amorphous AlOF, reaction Al* + F* + CH4(g) → Al(CH3)* + HF(g) at a top Al atom (originally bonded to 4 F and 2 O), in a rebuilt form of the surface, 1.39 nm² cell by rev-vdW-DF2//r²SCAN+rVV10 (remark: not checked against measurements; one site of one small amorphous model) -> energy change on ligand uptake 2.10 eV